Simulation summary

(121)-oriented orthorhombic VZn₂O₄ surface in Imma; r²SCAN; E_surf 1.09 J/m²
(001)-oriented epsilon-copper(I) antimonide surface in Pmmn; the study of adsorption in BEEF-vdW (on RPBE's structures); BEEF-vdW error estimate for E_ads(H) 0.12 eV; Bayesian error estimate for the OOH adsorption energy (BEEF-vdW) 0.35 eV; BEEF-vdW ensemble uncertainty in the adsorption energy difference between H and OOH 0.41 eV
Co3B in Pnma, (001) surface; r²SCAN; E_surf 2.65 J/m²
tetragonal tetrapalladium sulfide in P4̄2₁c; RPBE (remark: +0.17 eV on another face); OH adsorption energy (RPBE) 0.56 eV
tetragonal dimagnesium titanate in I4/mmm; r²SCAN; mean atomic volume 11.1 A^3/atom
double perovskite YNaCs₂Br₆; DD-r2SCANH with spin-orbit coupling; calculated band gap Eg 7.03 eV
tetragonal Al₃Pd₂Ti in P4/mmm; r²SCAN; formation energy -0.75 eV/atom
orthorhombic CuMg₂ in Fddd; RPBE; ΔE_H (RPBE) -0.191 eV; CO adsorption energy (RPBE) -0.50 eV; ΔE_H* − ΔE_CO* from RPBE 0.31 eV